Computed values

orthorhombic CsU2O6 [Imma, No. 74] by r²SCAN+U → elastic stiffness C44 53.5 GPa, elastic stiffness C55 45.9 GPa, elastic stiffness C66 37.5 GPa
tetragonal Ba2Pt3AgSi4 [P-4m2, No. 115] by DFT (r2SCAN) → elastic stiffness C11 168 GPa, elastic stiffness C12 65.7 GPa, elastic stiffness C13 79.5 GPa, elastic stiffness C33 123 GPa, elastic stiffness C44 59.9 GPa, elastic stiffness C66 29.3 GPa